- NaCl-type MgSe, P-for-Mg substitution (P(Mg)), 1 of 16 replaced: RS-DDH computed E_LUMO − E_HOMO 1.361 eV, M_tot per cell 1 μB, highest spin moment of any atom 0.346 μB